Calculated properties

formula, case, functional, shortest Co(adsorbate)-Ge(surface) bond length [angstrom], largest-magnitude change in Co-C bond length on adsorption (signed) [angstrom], "largest C-C bond length change, adsorbed minus free molecule [angstrom]"
"CoCp(CO)2 adsorbed on bare Ge(100), with buckled dimers (p(2×2))", "adsorbed without dissociation, 0.78/nm²", r2SCAN+rVV10, 2.60, 0.047, 0.022